Calculated properties

According to DFT (r2SCAN), SrBiO₅N in Cm has a Sr root mean square displacement (1D RMSD) at 298 K of 0.102 Å, a Bi root mean square displacement (1D RMSD) at 298 K of 0.095 Å, a N root mean square displacement (1D RMSD) at 298 K of 0.129 Å and an O root mean square displacement (1D RMSD) at 298 K of 0.167 Å.

According to r²SCAN+rVV10, La₂CaTe₄ in P2/m has a Ca root mean square displacement (1D RMSD) at 298 K of 0.113 Å, a La root mean square displacement (1D RMSD) at 298 K of 0.106 Å and a Te root mean square displacement (1D RMSD) at 298 K of 0.110 Å.

At the DFT (r2SCAN) level, Ga2SbP in I-42d shows a Ga root mean square displacement (1D RMSD) at 298 K of 0.093 Å, a Sb root mean square displacement (1D RMSD) at 298 K of 0.087 Å and a P root mean square displacement (1D RMSD) at 298 K of 0.085 Å.

At the DFT (r2SCAN) level, Ba₃La₂C₅O₁₅F₂ in C2/m shows a Ba root mean square displacement (1D RMSD) at 298 K of 0.096 Å, a La root mean square displacement (1D RMSD) at 298 K of 0.076 Å, a C root mean square displacement (1D RMSD) at 298 K of 0.087 Å, an O root mean square displacement (1D RMSD) at 298 K of 0.111 Å and a F root mean square displacement (1D RMSD) at 298 K of 0.128 Å.

According to r²SCAN+rVV10, Hg₃AsSe₄Br in P6₃mc has a Hg root mean square displacement (1D RMSD) at 298 K of 0.177 Å, an As root mean square displacement (1D RMSD) at 298 K of 0.128 Å, a Se root mean square displacement (1D RMSD) at 298 K of 0.132 Å and a Br root mean square displacement (1D RMSD) at 298 K of 0.154 Å.

At the DFT (r2SCAN) level, sodium tetrahydroxozincate (Na₂Zn(OH)₄) in P2₁/c shows a Na root mean square displacement (1D RMSD) at 298 K of 0.129 Å, a Zn root mean square displacement (1D RMSD) at 298 K of 0.114 Å, an O root mean square displacement (1D RMSD) at 298 K of 0.128 Å and a H root mean square displacement (1D RMSD) at 298 K of 0.181 Å.

According to DFT (r2SCAN), CdCuAgSiSe₄ in I4̄ has an Ag root mean square displacement (1D RMSD) at 298 K of 0.175 Å, a Cu root mean square displacement (1D RMSD) at 298 K of 0.150 Å, a Cd root mean square displacement (1D RMSD) at 298 K of 0.142 Å, a Si root mean square displacement (1D RMSD) at 298 K of 0.100 Å and a Se root mean square displacement (1D RMSD) at 298 K of 0.117 Å.

At the r²SCAN+rVV10 level, Al₂MgSe₂S₂ in R3̄m shows a Mg root mean square displacement (1D RMSD) at 298 K of 0.112 Å, an Al root mean square displacement (1D RMSD) at 298 K of 0.098 Å, a Se root mean square displacement (1D RMSD) at 298 K of 0.096 Å and a S root mean square displacement (1D RMSD) at 298 K of 0.102 Å.

According to DFT (r2SCAN), CrNdOS₂ in C2/m has a Nd root mean square displacement (1D RMSD) at 298 K of 0.071 Å, a Cr root mean square displacement (1D RMSD) at 298 K of 0.068 Å, an O root mean square displacement (1D RMSD) at 298 K of 0.074 Å and a S root mean square displacement (1D RMSD) at 298 K of 0.075 Å.

At the DFT (r2SCAN) level, La6O8Se in R-3 shows a La root mean square displacement (1D RMSD) at 298 K of 0.085 Å, an O root mean square displacement (1D RMSD) at 298 K of 0.113 Å and a Se root mean square displacement (1D RMSD) at 298 K of 0.078 Å.

At the r²SCAN+U+rVV10 level, TiCsI₃ in C2/c shows a Cs root mean square displacement (1D RMSD) at 298 K of 0.207 Å, a Ti root mean square displacement (1D RMSD) at 298 K of 0.148 Å and an I root mean square displacement (1D RMSD) at 298 K of 0.169 Å.

According to r²SCAN+U, BiCoO₅P in P2₁/c has a Bi root mean square displacement (1D RMSD) at 298 K of 0.079 Å, a Co root mean square displacement (1D RMSD) at 298 K of 0.080 Å, a P root mean square displacement (1D RMSD) at 298 K of 0.071 Å and an O root mean square displacement (1D RMSD) at 298 K of 0.097 Å.

At the DFT (r2SCAN) level, Rb2Cd(SeO3)2 in R-3m shows a Rb root mean square displacement (1D RMSD) at 298 K of 0.132 Å, a Cd root mean square displacement (1D RMSD) at 298 K of 0.100 Å, a Se root mean square displacement (1D RMSD) at 298 K of 0.098 Å and an O root mean square displacement (1D RMSD) at 298 K of 0.128 Å.

According to DFT (r2SCAN), LiSi₂N₃ in Cmc2₁ has a Li root mean square displacement (1D RMSD) at 298 K of 0.101 Å, a Si root mean square displacement (1D RMSD) at 298 K of 0.051 Å and a N root mean square displacement (1D RMSD) at 298 K of 0.062 Å.

According to r²SCAN+rVV10, Y₂BaS₄ in Pnma has a Ba root mean square displacement (1D RMSD) at 298 K of 0.092 Å, an Y root mean square displacement (1D RMSD) at 298 K of 0.085 Å and a S root mean square displacement (1D RMSD) at 298 K of 0.091 Å.

According to DFT (r2SCAN), Mn₂LaGe₂ in I4/mmm has a La root mean square displacement (1D RMSD) at 298 K of 0.079 Å, a Mn root mean square displacement (1D RMSD) at 298 K of 0.087 Å and a Ge root mean square displacement (1D RMSD) at 298 K of 0.083 Å.

At the DFT (r2SCAN) level, sigma-phase AlNb₂ shows a Nb root mean square displacement (1D RMSD) at 298 K of 0.064 Å and an Al root mean square displacement (1D RMSD) at 298 K of 0.070 Å.

According to r²SCAN+rVV10, Sr₂TeI₂ in P3̄m1 has a Sr root mean square displacement (1D RMSD) at 298 K of 0.140 Å, a Te root mean square displacement (1D RMSD) at 298 K of 0.128 Å and an I root mean square displacement (1D RMSD) at 298 K of 0.152 Å.

According to DFT (r2SCAN), Cr₅MgS₈ in I4̄m2 has a Mg root mean square displacement (1D RMSD) at 298 K of 0.093 Å, a Cr root mean square displacement (1D RMSD) at 298 K of 0.082 Å and a S root mean square displacement (1D RMSD) at 298 K of 0.084 Å.

According to DFT (r2SCAN), Gd₄B₄O₁₁F₂ in C2/c has a Gd root mean square displacement (1D RMSD) at 298 K of 0.068 Å, a B root mean square displacement (1D RMSD) at 298 K of 0.068 Å, an O root mean square displacement (1D RMSD) at 298 K of 0.077 Å and a F root mean square displacement (1D RMSD) at 298 K of 0.104 Å.

According to DFT (r2SCAN), RhCo₈S₈ in Fm3̄m has a Co root mean square displacement (1D RMSD) at 298 K of 0.066 Å, a Rh root mean square displacement (1D RMSD) at 298 K of 0.061 Å and a S root mean square displacement (1D RMSD) at 298 K of 0.067 Å.

According to r²SCAN+rVV10, ZnBa₂SbAs in P2₁/m has a Ba root mean square displacement (1D RMSD) at 298 K of 0.123 Å, a Zn root mean square displacement (1D RMSD) at 298 K of 0.123 Å, a Sb root mean square displacement (1D RMSD) at 298 K of 0.117 Å and an As root mean square displacement (1D RMSD) at 298 K of 0.115 Å.

According to DFT (r2SCAN), γ-barium metaphosphate has a Ba root mean square displacement (1D RMSD) at 298 K of 0.099 Å, a P root mean square displacement (1D RMSD) at 298 K of 0.087 Å and an O root mean square displacement (1D RMSD) at 298 K of 0.115 Å.

According to DFT (r2SCAN), BaCu2SnS4 in P3121 has a Ba root mean square displacement (1D RMSD) at 298 K of 0.106 Å, a Cu root mean square displacement (1D RMSD) at 298 K of 0.129 Å, a Sn root mean square displacement (1D RMSD) at 298 K of 0.093 Å and a S root mean square displacement (1D RMSD) at 298 K of 0.101 Å.

At the DFT (r2SCAN) level, Al₁₂CaSi₄O₂₇ in P3̄ shows a Ca root mean square displacement (1D RMSD) at 298 K of 0.103 Å, an Al root mean square displacement (1D RMSD) at 298 K of 0.055 Å, a Si root mean square displacement (1D RMSD) at 298 K of 0.050 Å and an O root mean square displacement (1D RMSD) at 298 K of 0.060 Å.

According to r²SCAN+rVV10, SmNaTe₂ in R3̄m has a Na root mean square displacement (1D RMSD) at 298 K of 0.156 Å, a Sm root mean square displacement (1D RMSD) at 298 K of 0.108 Å and a Te root mean square displacement (1D RMSD) at 298 K of 0.106 Å.

At the DFT (r2SCAN) level, Ba2MgIrO6 in Fm-3m shows a Ba root mean square displacement (1D RMSD) at 298 K of 0.073 Å, a Mg root mean square displacement (1D RMSD) at 298 K of 0.073 Å, an Ir root mean square displacement (1D RMSD) at 298 K of 0.051 Å and an O root mean square displacement (1D RMSD) at 298 K of 0.081 Å.

At the r²SCAN+rVV10 level, Rb₆OBr₄ in R3̄c shows a Rb root mean square displacement (1D RMSD) at 298 K of 0.163 Å, an O root mean square displacement (1D RMSD) at 298 K of 0.141 Å and a Br root mean square displacement (1D RMSD) at 298 K of 0.177 Å.

At the r²SCAN+U level, Ru₂Fe₂Sr₈O₁₃ in C2/m shows a Sr root mean square displacement (1D RMSD) at 298 K of 0.079 Å, a Fe root mean square displacement (1D RMSD) at 298 K of 0.066 Å, a Ru root mean square displacement (1D RMSD) at 298 K of 0.065 Å and an O root mean square displacement (1D RMSD) at 298 K of 0.089 Å.

According to DFT (r2SCAN), La₃O₃S in R3̄ has a La root mean square displacement (1D RMSD) at 298 K of 0.072 Å, an O root mean square displacement (1D RMSD) at 298 K of 0.089 Å and a S root mean square displacement (1D RMSD) at 298 K of 0.085 Å.

At the DFT (r2SCAN) level, NiSi2 in Fm-3m shows a Ni root mean square displacement (1D RMSD) at 298 K of 0.070 Å and a Si root mean square displacement (1D RMSD) at 298 K of 0.070 Å.

According to DFT (r2SCAN), KInC₂O₆ in R3̄ has a K root mean square displacement (1D RMSD) at 298 K of 0.125 Å, an In root mean square displacement (1D RMSD) at 298 K of 0.092 Å, a C root mean square displacement (1D RMSD) at 298 K of 0.097 Å and an O root mean square displacement (1D RMSD) at 298 K of 0.120 Å.